Simulation summary

tetragonal Zn$_2$AgMg$_5$ [I4/mcm]
functional: r2SCAN
real part of the dielectric constant at a wavelength of 633 nm: -29
ε″(633 nm): 14

tetragonal AlBa$_3$S$_5$ [I4/mcm]
functional: r2SCAN+rVV10
density of states at the Fermi level: 0.74 per eV per atom

triclinic AlKH$_4$P$_4$O$_{14}$ [P$\bar{1}$]
functional: r2SCAN+rVV10
Pugh ratio (K/G): 1.52
longitudinal sound velocity v$_L$: 5.54 km s⁻¹
transverse elastic wave velocity v$_t$: 3.28 km s⁻¹
Debye sound velocity v$_D$: 3.64 km s⁻¹
T$_{Debye}$: 489 K
κ$_{ph}$,min: 1.4 W/m-K

inverse spinel Ga$_2$CoO$_4$ [Imma]
functional: r2SCAN+U
C44: 108 GPa
C55: 103 GPa
C66: 61.6 GPa

monoclinic MnBe$_2$SrF$_8$ [C2/m]
functional: HSE06
theoretical minimum vertical gap between the valence and conduction bands: 6.04 eV

Mg10In6Ga [P-31m]
functional: r2SCAN
orbital-resolved DOS at E$_F$ for In 5s (eV⁻¹ per In atom): 0.092
orbital-resolved DOS at E$_F$ for In 5p (eV⁻¹ per In atom): 0.67
orbital-resolved DOS at E$_F$ for Ga 4s (eV⁻¹ per Ga atom): 0.089
orbital-resolved DOS at E$_F$ for Ga 4p (eV⁻¹ per Ga atom): 0.59

monoclinic RuC$_4$O$_4$I$_2$ [C2/c]
functional: r2SCAN+rVV10 shifted to the HSE06 gap
direct absorption onset at α = 1 μm⁻¹: 3.38 eV
theoretical onset–gap separation (E$_{onset}$ − E$_{gap}$): 0.03 eV
direct absorption onset at α = 10 μm⁻¹: 3.51 eV
linear absorption coefficient (direct transitions, 589 nm): 0.00 per μm
maximum theoretical PV efficiency for a 0.5-micrometer-thick absorber (direct absorption only): 1.8 %

monoclinic ScCuSrTe$_3$ [P2$_1$/m]
functional: r2SCAN+rVV10
average Bader volume of Sr: 20.1 Å^3
average Bader volume of Cu: 15.1 Å^3
average Bader volume of Sc: 11.7 Å^3
average Bader volume of Te: 41.3 Å^3